Calculated properties

compound & space group & case & theory & remark & result \\
\hline
monoclinic SnSbSe$_2$ & P2$_1$/m, monoclinic & -1.5% (001) biaxial strain & r²SCAN & doubtful & maximum first-shell bond length around tin 3.302 Å \\
Cd2Pb3Sn3S8 & Pmm2 & +1% uniaxial strain along [100] & r²SCAN & - & maximum first-shell bond length around tin 3.185 Å; mean ε$_{trans}$ -0.311 % \\
orthorhombic Pd$_4$AuCuSn$_2$ & Pmmm, orthorhombic & -3% (001) biaxial strain & r²SCAN & - & maximum first-shell bond length around tin 2.988 Å; out-of-plane strain normal to (001) 4.147 % \\
ZrSnS2Se2 & Cm & -3% biaxial strain in the (010) plane & r²SCAN & - & maximum first-shell bond length around tin 2.701 Å; out-of-plane strain normal to (010) 2.044 % \\